In the lab, unstrained CSi (cubic, F-43m) shows a smallest direct gap of 6.0 eV (300 K). With rSCAN, we obtain for 2H-CSi (+1.5% biaxial strain in the (0001) plane) a computed smallest direct gap of 4.269 eV.

With PET-OMat-S (machine-learned potential), we obtain for orthorhombic FeNi6Pt (space group No. 63) (+1.5% biaxial strain in the (010) plane, other dimensions held) an energy relative to the unstrained cell of 7.156 meV/atom and a mean in-plane stress, positive in tension of 6.389 GPa.

With DFT (PBEsol), we obtain for monoclinic AuLiO2 (space group No. 15) a volume of 12.9 Å³ per atom.

Calculations on rhombohedral AsGa2In2Sb3 (space group No. 160) with PBE+D3(BJ) (remark: without LO-TO splitting) yield a top optical phonon of 241 cm⁻¹.

With PBE+U, we obtain for Ba2CoGaO5 (space group Ima2) a largest spin moment on one atom of 2.650 μB.

Calculations on AlBN2 (space group P-6m2) with vdW-DF-C09 yield a volume of 10.6 Å³ per atom.

With DFT (PBEsol), we obtain for trigonal Al2InN4Sc (space group No. 156) a hole mass (harmonic mean over directions) of 0.581 m_e, a shear modulus (Hill average) of 63.21 GPa, a Young's modulus (Hill average) of 168.1 GPa, an elastic constant C11 of 265.5 GPa and an elastic constant C12 of 113.1 GPa.

Calculations on rhombohedral As2B5P3 (space group No. 160) (+2% biaxial strain in the (0001) plane) with r2SCAN meta-GGA yield a mean electron mass of 0.33 electron masses.

With DFT (PBEsol), we obtain for monoclinic CuO8ScW2 (space group No. 3) (remark: doubtful) a hole mass (harmonic mean over directions) of 2.151 m_e.

With DFT (PBEsol), we obtain for orthorhombic GeO6Si2 (space group No. 21) (+3% biaxial strain in the (001) plane, other dimensions held) a mean electron mass of 0.51 electron masses.

With LAK, we obtain for La2Mn2I (space group P-6m2) (+4.5% shear strain between [1-100] and [0001]) a computed band gap of 0.00 eV.

With DFT (PBE), we obtain for a sheet of Nb3SnSe2S6 (+1.5% biaxial strain in its plane) (remark: doubtful) a density of states within about 0.2 eV of the Fermi level of 0.374 states/eV per atom.

With r2SCAN meta-GGA, we obtain for monoclinic C4Ge3Si5 (space group No. 6) (-2.4% biaxial strain in the (100) plane) a volume of 13.2 Å³ per atom.

Calculations on monoclinic CNa2O3 (space group No. 12) (-0.75% biaxial strain in the (001) plane) with r2SCAN meta-GGA (remark: doubtful) yield a hole mass (harmonic mean over directions) of 2.907 m_e.

With PET-MAD-S 1.6 (machine-learned potential), we obtain for monoclinic GaSb4Se10V (space group No. 8) a shear modulus (Hill average) of 11.29 GPa, a Young's modulus (Hill average) of 27.46 GPa, a Poisson's ratio (Hill average) of 0.217, a longitudinal speed of sound in a polycrystal of 2.493 km/s, a transverse speed of sound in a polycrystal of 1.499 km/s and an elastic Debye temperature of 160.9 K.

With revPBE, we obtain for tetragonal Cu2Te2Tl (space group No. 139) a density of states within about 0.2 eV of the Fermi level of 0.392 states/eV per atom.

With PET-OMat-S (machine-learned potential), we obtain for hexagonal Ge3Hf3N8 (space group No. 174) (+1% biaxial strain in the (0001) plane) an energy relative to the unstrained cell of 2.421 meV/atom and a mean in-plane stress, positive in tension of 2.591 GPa.

Calculations on monoclinic AlGa2N4Y (space group No. 8) with HSE06@PBE yield a computed band gap of 2.79 eV.

With DFT (PBEsol), we obtain for tetragonal O9SrTa2Y2 (space group No. 139) (at 4 GPa) a computed band gap of 2.04 eV.

With DFT (PBE), we obtain for monoclinic GeSi3 (space group No. 5) (remark: doubtful) a density of states within about 0.2 eV of the Fermi level of 0.104 states/eV per atom.

With DFT (PBE), we obtain for monoclinic Ag2O2Pb (space group No. 15) (+3% biaxial strain in the (001) plane) a longest distance from Pb to its first shell of neighbours of 2.492 Å and a strain normal to the (001) plane of -2.676 %.

Calculations on trigonal Cd2SSe (space group No. 156) (at 0.5 GPa) with SevenNet-l3i5 (machine-learned potential) yield a volume of 27.8 Å³ per atom.

With DFT-LDA, we obtain for MgTl2C2 (space group P-3m1) a density of states within about 0.2 eV of the Fermi level of 0.414 states/eV per atom.

Calculations on orthorhombic F2MoO4Sn (space group No. 47) (at 2 GPa) with WC yield a computed band gap of 0.00 eV.